Computed values

Task: estimate the HSE06 result for the (110) surface of LiTaRuSi (F-43m) (14.8 Å film).
Answer: calculated band gap 0.00 eV

Q: What does HSE06 give for a (001) film of Fe2Pd8Au (about 12 Å thick (on the ordered crystal's own axes), with Pt for the outermost Pd)?
A: The calculated band gap is 0.00 eV.

Q: What does HSEsol+SOC give for the (100) surface of RbMgSb (P4/nmm) (12.1 Å film)?
A: The calculated band gap is 1.25 eV.

Task: estimate the HSE06 result for the ZrAgAl (112̄0) surface (P6̄m2, #187) (11.2 Å thick).
Answer: calculated band gap 0.00 eV

Q: What does HSE06+D3(BJ) give for Se (C222₁, #20)?
A: The calculated band gap is 1.61 eV.
When Se (P3121) is measured, the band gap is 1.81 eV.

Q: What does HSE06 give for the MnNi₂Cu (100) surface (I4/mmm, #139) (3.6 Å thick)?
A: The calculated band gap is 0.00 eV.

Q: What does SOGGA give for the Ti₆WIr₅ (010) surface (Cmmm, #65) (19.3 Å thick)?
A: The calculated band gap is 0.00 eV.

Q: What does HSE06 give for the Sc₄PtIn₃ (110) surface (P4/mmm, #123) (9.1 Å thick)?
A: The calculated band gap is 0.00 eV.

Task: estimate the HSEsol+SOC result for the BaZnP (010) surface (C2/m, #12) (12.5 Å thick).
Answer: calculated band gap 0.35 eV

Task: estimate the r²SCAN result for In3SbTe2 (C2/c).
Answer: calculated band gap 0.00 eV

Q: What does r²SCAN+D3(BJ) give for Ta₅NbC₃Se₆ (Cm, #8)?
A: The calculated band gap is 0.00 eV.

Task: estimate the TASK result for YCuSb₂ (P4/nmm, #129).
Answer: calculated band gap 0.00 eV